Computed values

## NiH(tmeda)Cl adsorbed on Al/Ni-terminated NiAl(110), tmeda: tetramethylethylenediamine
rev-vdW-DF2 results
shortest bond from adsorbate Ni to surface Al: 2.43 Å
shortest bond from adsorbate Ni to surface Ni: 2.51 Å
shortest bond from adsorbate Cl to surface Al: 2.35 Å
shortest bond from adsorbate H to surface Ni: 1.62 Å
longest Ni-N bond length within the adsorbate: 2.26 Å
longest C-N bond length within the adsorbate: 1.48 Å